We ran HSE06 on a defect pair of a lithium substitutional on zinc and a missing oxygen atom (Li_Zn–v_O) in zincite (ZnO) (charge 0, spin 1/2, about Cs symmetry, nucleus: Zn with 3 O at 1.94 to 1.95 Å, with the most spin, mean of 2 alike) (remark: this charge is never the stable one; the isotropic part lacks core polarization) and found that its a_iso(⁶⁷Zn) is 120 MHz and its axial hyperfine parameter b(⁶⁷Zn) (where A∥ = a + 2b) is 6.97 MHz.

We ran r²SCAN on HSE06 geometries on a defect pair of a nitrogen substitutional on oxygen and a zinc substitutional on tin (N_O–Zn_Sn) in cassiterite (SnO₂) (charge 0, spin 1/2, about C1 symmetry, nucleus: Zn with 5 O at 1.92 to 2.22 Å, part of the defect, 2.46 Å from the atom with the most spin) (remark: the isotropic part lacks core polarization) and found that its a_iso(⁶⁷Zn) is -9.71 MHz and its axial hyperfine parameter b(⁶⁷Zn) (where A∥ = a + 2b) is -2.41 MHz.

We ran PBEsol on HSE06 geometries on Zn on Si's site next to interstitial Ni in diamond cubic Si [Fd-3m] (charge 0, spin 1, about C3v symmetry, nucleus: Zn with 4 Si at 2.26 to 2.52 Å and 1 Ni at 2.30 Å, part of the defect, 2.3 Å from the atom with the most spin) (remark: the ground state is unsure; the isotropic part lacks core polarization) and found that its a_iso(⁶⁷Zn) is -1.60 MHz and its axial hyperfine parameter b(⁶⁷Zn) (where A∥ = a + 2b) is -3.25 MHz.

We ran r²SCAN on HSE06 geometries on a defect pair of a nitrogen substitutional on oxygen and a zinc substitutional on indium (N_O–Zn_In) in bixbyite In₂O₃ [Ia3̄, #206] (charge +1, spin 1/2, on the In site with 6 O at a mean 2.19 Å, about C1 symmetry, nucleus: Zn with 5 O at 2.02 to 2.15 Å, part of the defect, 2.34 Å from the atom with the most spin) (remark: the isotropic part lacks core polarization) and found that its a_iso(⁶⁷Zn) is -23.3 MHz and its axial hyperfine parameter b(⁶⁷Zn) (where A∥ = a + 2b) is -2.39 MHz.

When a zinc substitutional on lanthanum (Zn_La) in A-La₂O₃ (charge -2, spin 1/2, about Cs symmetry, nucleus: Zn with 3 O at 2.13 to 2.14 Å, part of the defect and with the most spin) is calculated with PBEsol on HSE06 geometries (remark: this charge is never the stable one; the isotropic part lacks core polarization), the a_iso(⁶⁷Zn) is 838 MHz and the axial hyperfine parameter b(⁶⁷Zn) (where A∥ = a + 2b) is 7.46 MHz.

When an iridium substitutional on gallium (Ir_Ga) in ZnGaInO₄ [P2/m, #10] (Ga and Zn ordered in rows, charge 0, spin 1, about Cs symmetry, nucleus: Zn with 4 O at 1.96 to 2.00 Å, 3.44 Å from the atom with the most spin, mean of 2 alike) is calculated with PBEsol on HSE06 geometries (remark: the isotropic part lacks core polarization), the a_iso(⁶⁷Zn) is 7.36 MHz and the axial hyperfine parameter b(⁶⁷Zn) (where A∥ = a + 2b) is 0.73 MHz.

We ran DD-PBE0 on HSE06 geometries on Ti on Al's site next to Zn on Al's site in wurtzite AlN [P63mc] (charge +1, spin 1/2, about Cs symmetry, nucleus: Zn with 4 N at 1.95 to 2.21 Å, part of the defect, 2.21 Å from the atom with the most spin) (remark: the isotropic part lacks core polarization) and found that its a_iso(⁶⁷Zn) is -57.0 MHz and its axial hyperfine parameter b(⁶⁷Zn) (where A∥ = a + 2b) is 8.86 MHz.

When N on O's site next to Zn on Ga's site in β-Ga2O3 [C2/m] (charge +2, spin 1, on the Ga site with 4 O at a mean 1.84 Å and the O site with 3 Ga at a mean 1.91 Å, about C1 symmetry, nucleus: Zn with 3 O at 1.85 to 1.91 Å and 1 N at 2.20 Å, part of the defect, 2.2 Å from the atom with the most spin) is calculated with r²SCAN on HSE06 geometries (remark: the ground state is unsure; the isotropic part lacks core polarization), the a_iso(⁶⁷Zn) is -7.51 MHz and the axial hyperfine parameter b(⁶⁷Zn) (where A∥ = a + 2b) is 3.06 MHz.

We ran PBEsol on HSE06 geometries on a zinc substitutional on titanium (Zn_Ti) in tetragonal TiSrO₃ (charge -1, spin 1/2, about C1 symmetry, nucleus: Zn with 6 O at 2.04 to 2.15 Å, part of the defect, 2.15 Å from the atom with the most spin) (remark: this charge is never the stable one; some of the distortion may be the host's own; the isotropic part lacks core polarization) and found that its a_iso(⁶⁷Zn) is -6.90 MHz and its axial hyperfine parameter b(⁶⁷Zn) (where A∥ = a + 2b) is 4.53 MHz.

We ran HSE06 on a defect pair of a cadmium substitutional on gallium and a zinc substitutional on gallium (Cd_Ga–Zn_Ga) in wurtzite GaN (charge -1, spin 1/2, about C1 symmetry, nucleus: Zn with 4 N at 2.00 to 2.02 Å, part of the defect, 2.01 Å from the atom with the most spin) (remark: the isotropic part lacks core polarization) and found that its a_iso(⁶⁷Zn) is -31.4 MHz and its axial hyperfine parameter b(⁶⁷Zn) (where A∥ = a + 2b) is -4.27 MHz.